First-principles data

| Crystal | Symmetry | Method | Remark | Energy at which direct absorption first reaches 1 per micrometre [eV] | Calculated blueshift of the absorption onset from the bandgap [eV] | Energy at which direct absorption first reaches 10 per micrometre [eV] | Absorption coefficient at 589 nm from direct transitions [per μm] | η_max of an ideal 0.5 μm thick solar cell (direct transitions only) [%] |
|---|---|---|---|---|---|---|---|---|
| FrCoTiOF5 | Imma | r2SCAN+U shifted to the HSE06 gap | - | 3.79 | 0.17 | 4.58 | 0.00 | 0.4 |
| orthorhombic cesium indium chloride Cs3InCl4 | Cmcm, #63 | r2SCAN+rVV10 shifted to the HSE06 gap | - | 4.19 | 0.24 | 4.27 | 0.00 | 0.0 |
| orthorhombic C5H6O3 | P212121, #19 | r2SCAN+rVV10 shifted to the HSE06 gap | - | 6.37 | 0.11 | 7.51 | 0.00 | 0.0 |
| Li2UO4 | Pnma | r2SCAN shifted to the HSE06 gap | - | 4.10 | 0.14 | 4.54 | 0.00 | 0.0 |
| monoclinic potassium lithium cerium chloride K2LiCeCl6 | P21/c, #14 | r2SCAN+U shifted to the HSE06 gap | - | 6.28 | 1.43 | 7.83 | 0.00 | 0.0 |
| C15H18N2O4S | P-1 | r2SCAN+rVV10 shifted to the HSE06 gap | - | 3.83 | 0.04 | 3.83 | 0.00 | 0.2 |
| orthorhombic barium gallium oxide Ba2Ga2O5 | Imma, #74 | r2SCAN shifted to the HSE06 gap | - | 3.04 | 0.26 | 4.39 | 0.00 | 3.9 |
| orthorhombic CH5FO4PSc | P212121, #19 | r2SCAN+rVV10 shifted to the HSE06 gap | - | 7.07 | 0.05 | 7.41 | 0.00 | 0.0 |
| C30H30Er2N2O16 | P-1 | r2SCAN+rVV10 shifted to the HSE06 gap | 4f levels left out | 4.44 | 0.02 | 4.82 | 0.00 | 0.0 |
| monoclinic Na2SeO3 (sodium selenite) | P21/c, #14 | r2SCAN shifted to the HSE06 gap | - | 5.76 | 0.05 | 6.01 | 0.00 | 0.0 |
| SrIn2Si2O8 | P21/c | r2SCAN shifted to the HSE06 gap | - | 5.35 | 0.94 | 5.88 | 0.00 | 0.0 |
| monoclinic CaSr3Br6Cl2 | C2/m, #12 | r2SCAN+rVV10 shifted to the HSE06 gap | - | 5.94 | 0.15 | 6.47 | 0.00 | 0.0 |
| ZnAl2S4 | P-42m | r2SCAN shifted to the HSE06 gap | - | 4.22 | 0.15 | 5.05 | 0.00 | 0.0 |
| orthorhombic Pb(IO3)2 (lead(II) iodate) | Pbcn, #60 | r2SCAN+rVV10 shifted to the HSE06 gap | - | 4.11 | 0.32 | 4.54 | 0.00 | 0.0 |
| monoclinic Rb6Si2O7 | P21/c, #14 | r2SCAN shifted to the HSE06 gap | - | 5.94 | 1.11 | 6.51 | 0.00 | 0.0 |
| monoclinic FeNbO4 (iron orthoniobate) | C2/m, #12 | r2SCAN+U shifted to the HSE06 gap | - | 3.84 | 0.15 | 4.08 | 0.00 | 0.2 |